crystal & symmetry & system & theory & density of states within about 0.4 eV of the Fermi energy [states/eV per atom] \\
\hline
trigonal W$_{2}$Ta & P$\bar{3}$m1, no. 164 & Nb replacing Ta, site fraction 1/9 & vdW-DF-cx & 0.467 \\
cubic ordered Hf$_{0.5}$Zr$_{0.5}$Mo$_{2}$ & F$\bar{4}$3m, no. 216 & - & DFT (LDA) & 0.604 \\
Cu3Au-type PdAu$_{3}$ & - & neutral Au-on-Pd antisite defect, 32-atom simulation cell & RPBE & 0.329 \\
LaTiGe2 & Cmcm & neutral Ge vacancy (5-fold site), 32-atom cell & BLYP & 0.781 \\